Calculated properties

FeCo4Ni8 in #87, double counting: fixed, bands: r2scan, kelvin: 600; r2SCAN+DMFT at 600 K with a fixed double counting, paramagnetic, with an assumed rate for phonons; dc resistivity ρ at T = 600 K (DMFT) 51.4 micro-ohm cm; DMFT thermopower in the paramagnetic state at 600 K 12 μV/K
Fe5C2 in C2/c; r2SCAN+DMFT at 600 K with a fixed double counting, paramagnetic, with an assumed rate for phonons; dc resistivity ρ at T = 600 K (DMFT) 84 micro-ohm cm; thermoelectric power calculated within DMFT at 600 K 0.6 μV/K
MnFe5 in #65, double counting: fixed, bands: r2scan, kelvin: 600; r2SCAN+DMFT at 600 K with a fixed double counting, paramagnetic, with an assumed rate for phonons; dc resistivity ρ at T = 600 K (DMFT) 80 micro-ohm cm; DMFT thermopower in the paramagnetic state at 600 K -1 μV/K
VMnGa5 in #65; r2SCAN+DMFT at 600 K with a fixed double counting, paramagnetic, with an assumed rate for phonons; dc resistivity ρ at T = 600 K (DMFT) 184 micro-ohm cm; DMFT thermopower in the paramagnetic state at 600 K 0.0 μV/K
GeVO2 in #166; r2SCAN+DMFT at 600 K, paramagnetic, with an assumed rate for phonons (remark: with mostly assumed scattering); dc resistivity ρ at T = 600 K (DMFT) 29 micro-ohm cm
Co2ZnGa in I4/mmm; r2SCAN+DMFT at 600 K with a fixed double counting, paramagnetic, with an assumed rate for phonons (remark: with mostly assumed scattering); dc resistivity ρ at T = 600 K (DMFT) 32 micro-ohm cm
Fe2Al3Si in #227; r2SCAN+DMFT at 600 K with a fixed double counting, paramagnetic, with an assumed rate for phonons (remark: with mostly assumed scattering); dc resistivity ρ at T = 600 K (DMFT) 97 micro-ohm cm; thermoelectric power calculated within DMFT at 600 K -0.6 μV/K
DyFe2Al in #164; r2SCAN+DMFT at 600 K with a fixed double counting, paramagnetic, with an assumed rate for phonons; dc resistivity ρ at T = 600 K (DMFT) 151 micro-ohm cm; DMFT thermopower in the paramagnetic state at 600 K -2 μV/K